Simulation summary

compound, system, method, remark, result
substitutional P at the Zr site 4.3 Å below the Si-terminated ZrSi2(021) surface, "axes c < a < b, P relaxes off the site", r²SCAN+rVV10 on rescaled rev-vdW-DF2 geometries, the same calculation in rev-vdW-DF2 missed its lab check on pure metals, "substitution energy (P taken from gaseous PH3 minus 3/2 H2, Zr returned to solid Zr) 4.44 eV"
O in place of one Si atom 5.1 Å below the Si-terminated C49-TiSi2(021) surface, "axes a < c < b, O relaxes off the site", r²SCAN+rVV10 on rescaled rev-vdW-DF2 geometries, the same calculation in rev-vdW-DF2 missed its lab check on pure metals; the real surface would probably be partly covered by its own adatoms, "substitution energy (O taken from gaseous H2O minus H2, Si returned to solid Si) 2.05 eV"
single Si-for-Al substitution in the surface plane of CoAl(110) with mixed Al/Co termination, -, RPBE on rescaled rev-vdW-DF2 geometries, the same calculation in rev-vdW-DF2 missed its lab check on pure metals, "substitution energy (Si taken from solid Si, Al returned to solid Al) -0.32 eV; segregation energy (from the like site 4.1 Å deep, negative if this site is favored) -0.27 eV"
stepped Mo(321) with one Mo atom at a depth of 4.0 Å replaced by Cl, -, r²SCAN+rVV10 on rescaled rev-vdW-DF2 geometries, the same calculation in rev-vdW-DF2 missed its lab check on pure metals, "substitution energy (Cl taken from gaseous HCl minus ½ H2, Mo returned to solid Mo) 4.09 eV"